{"formula": "(In, Cl) co-doped rutile TiO₂ with 2 In replacing Ti and 2 Cl replacing O in 8 formula units", "case": "lowest arrangement found, stress-free, space group Imma", "xc": "r2SCAN+rVV10", "remark": "not checked against measurements", "calculated band gap [eV]": 2.47}
{"formula": "amorphous SiO2 with 4.1 OH per nm²", "case": "reaction O-H* + Hf(MeCp)2Me(OMe) → O-Hf(MeCp)2(OMe)* + CH4 (Hf(MeCp)2Me(OMe) = methoxo(methyl)bis(methylcyclopentadienyl)hafnium) at a full inhibitor layer of trimethoxy(propyl)silane (bound by Si(nPr)(OMe)3 + H* → SiC5H13O2* + CH4O; 2.8 per nm²), 1.45 nm² cell, gas at 10 Pa", "xc": "transition-state theory on rev-vdW-DF2//r2SCAN+rVV10", "remark": "not checked against measurements; a structure isn't fully relaxed; from a constrained structure, not a true saddle; one patch of a glass that a learned potential made; the slab has a lower form; with estimated vibrations", "log10 of the rate constant of the reaction from the adsorbed state in s⁻¹ (250 °C)": -31.1}
{"formula": "amorphous In-Ga-Zn oxide (In:Ga:Zn = 2:1:3)", "case": "O atom (bonded to 1 In, 1 Ga and 1 Zn; 3.04 Å from the defect) at interstitial H (charge -1; as a hydroxyl; nearest metals Zn at 2.4 Å, Zn at 2.5 Å, In at 2.6 Å, In at 2.6 Å and In at 2.7 Å)", "xc": "r2SCAN", "remark": "such values missed their lab check; a learned potential made the glass; metals trap two of the electrons, and in HSE06 such forms are almost never as stable as charge +1; includes a lasting rearrangement of the glass", "quadrupole coupling C_Q of ¹⁷O [MHz]": -5.32, "field-gradient asymmetry η": 0.77}
{"formula": "IrY₃", "sg": "Pnma", "case": "r2SCAN structure, axes c < a < b", "xc": "HSE06", "ballistic conductance per area (across the (001) plane) [×10¹⁵ S/m²]": 0.248, "ballistic conductance per area (across the (100) plane) [×10¹⁵ S/m²]": 0.193, "ballistic conductance per area (across the (010) plane) [×10¹⁵ S/m²]": 0.218, "ballistic conductance per area (across the (110) plane) [×10¹⁵ S/m²]": 0.202, "ballistic conductance per area (across the (101) plane) [×10¹⁵ S/m²]": 0.225, "ballistic conductance per area (across the (011) plane) [×10¹⁵ S/m²]": 0.244}
{"formula": "HfO₂:Tb (Pca2₁, 12.5% cation-site substitution, 3.12% of O sites vacant for charge balance)", "case": "stress-free, one quasi-random Hf28Tb4O62 cell", "xc": "r2SCAN+rVV10", "remark": "not checked against measurements", "Hill bulk modulus [GPa]": 210, "Hill shear modulus [GPa]": 92}
{"formula": "the aqueous cleavage of the Si-O bond of Si(OH)3-OPO(OH)2 (a cluster model of phosphosilicate glass) by F⁻", "case": "3 further explicit waters, etchant at 1 mol/L, associative path", "xc": "DLPNO-CCSD(T)/CBS//B3LYP-D4 plus ωB97M-V/SMD solvation", "remark": "this method missed its lab check; the change with temperature is unreliable", "log10 of the Eyring rate per bond in s⁻¹ (80 °C, 1 mol/L of etchant)": 8.0}
{"formula": "Cu2O(100) with 5.6 bridging OH per nm² (a model of copper's native oxide) versus amorphous SiO2 with 4.1 OH per nm²", "case": "initial uptake of MoCl5 after the inhibitor (dimethylamino)trimethylsilane (100 Pa; a layer with a one-molecule gap in each cell wherever it stays), precursor at 10 Pa", "xc": "transition-state theory on rev-vdW-DF2//r2SCAN+rVV10 (no better than guessing on published processes)", "remark": "this method missed its lab check on sticking probabilities; first steps on ideal surfaces, not a film's selectivity; one patch of a glass that a learned potential made; the slab has a lower form; this approach missed its lab check on selectivity; uptake on oxidised Cu may be too high", "log10 of the uptake rate on oxidised Cu over that on SiO2 (250 °C)": 8.4}
{"formula": "peroxide defect formed by hole self-trapping (charge state +2) in amorphous In-Ga-Zn-O (In:Ga:Zn = 2:1:1)", "case": "Fermi level at the conduction band minimum, against the perfect film", "xc": "HISS", "remark": "a learned potential made the glass; not checked against measurements, and a related check on crystals missed", "standard deviation over sites at the top of the valence band of the formation energy (charge +2) [eV]": 0.37}
{"formula": "Ir monomer at a close-packed step on Cu(100)", "xc": "transition-state theory on r2SCAN+rVV10", "remark": "this method missed its lab check on barriers; the adatom is metastable, as it's lower once it enters or rearranges the surface", "rate per path of hopping on the terrace (25 °C) [s⁻¹]": 1.3e-07, "rate per path of hopping on the terrace (100 °C) [s⁻¹]": 0.0010, "rate per path of hopping on the terrace (250 °C) [s⁻¹]": 27, "rate per path of hopping on the terrace (400 °C) [s⁻¹]": 7900}
{"formula": "zinc blende AlN with Zn on 6.25% of the cation sites and Mo on 2.08% of the cation sites", "case": "stress-free, one quasi-random Al44Zn3MoN48 cell", "xc": "r2SCAN+rVV10", "effective coordination number of Al": 4.0, "mean bond length of Al [Å]": 1.890, "effective coordination number of Zn": 3.8, "mean bond length of Zn [Å]": 2.011, "effective coordination number of Mo": 4.0, "mean bond length of Mo [Å]": 1.860}
{"formula": "BaTiO₃(001) thin-film capacitor (polar tetragonal P4mm phase) with TiN(001) electrodes at zero bias (short circuit)", "case": "17 cation planes thick, ending in BaO, rock-salt TiN strained to fit the film, abrupt single-domain model", "xc": "r2SCAN+rVV10", "remark": "not checked against measurements; the electrode is strained by up to 6.1%", "out-of-plane strain in the film's middle (relative to the bulk at the same in-plane lattice) [%]": 0.2}
{"formula": "bare bixbyite In2O3(111)", "case": "reaction In* + H(Me2amd)(g) → In(Me2amd)* + H* (on O) (Me2amd = N,N'-dimethylacetamidinate) at a top In atom (originally bonded to 5 O), 1.78 nm² cell", "xc": "r2SCAN+rVV10", "remark": "not checked against measurements", "reaction energy of the ligand's uptake [eV]": -1.87}